Task: estimate the ωB97X-D3(BJ) result for the transition state of the gas-phase oxidative addition Ir(Me-amd)(CO)2 + H2O → IrH(Me-amd)(OH)(CO)2 (singlet path; Me-amd: N,N'-dimethylacetamidinate).
Answer: length of the breaking O–H bond 1.36 Å, Mayer bond order of the scissile oxygen–hydrogen bond 0.38, interatomic distance R(Ir-O) of the incipient bond 2.10 Å, BO_Mayer(Ir–O) of the forming bond 0.53, interatomic distance R(Ir-H) of the incipient bond 1.65 Å and BO_Mayer(Ir–H) of the forming bond 0.60

Q: What does ωB97X-D3(BJ) give for the reactant complex for gas-phase oxidative addition of CH3OH to CoCl2 to give CoH(CH3O)Cl2 (spin quartet)?
A: The interatomic distance R(O-H) for the bond cleaved during the reaction is 0.97 Å, the bond order (Mayer) of the O–H bond broken on going from reactants to products is 0.95, the d(Co–O) for the bond formed by the reaction is 2.06 Å, the Co-O Mayer bond order (bond formed by the reaction) is 0.31, the d(Co–H) for the bond formed by the reaction is 2.56 Å and the Co-H Mayer bond order (bond formed by the reaction) is 0.00.

Q: What does ωB97X-D3(BJ) give for the reactant complex of the gas-phase oxidative addition Rh(C2H4)(acac) + CH3OH → RhH(C2H4)(CH3O)(acac) (singlet; acac: acetylacetonate)?
A: The interatomic distance R(O-H) for the bond cleaved during the reaction is 0.97 Å, the bond order (Mayer) of the O–H bond broken on going from reactants to products is 0.94, the d(Rh–O) for the bond formed by the reaction is 2.13 Å, the Rh-O Mayer bond order (bond formed by the reaction) is 0.35, the d(Rh–H) for the bond formed by the reaction is 2.51 Å and the Rh-H Mayer bond order (bond formed by the reaction) is 0.00.

Task: estimate the ωB97X-D3(BJ) result for the transition state of the gas-phase oxidative addition NbHCp2 + CH3OH → NbH2(CH3O)Cp2 (singlet path).
Answer: length of the breaking O–H bond 1.34 Å, Mayer bond order of the scissile oxygen–hydrogen bond 0.30, interatomic distance R(Nb-O) of the incipient bond 2.23 Å, BO_Mayer(Nb–O) of the forming bond 0.42, interatomic distance R(Nb-H) of the incipient bond 1.77 Å and BO_Mayer(Nb–H) of the forming bond 0.55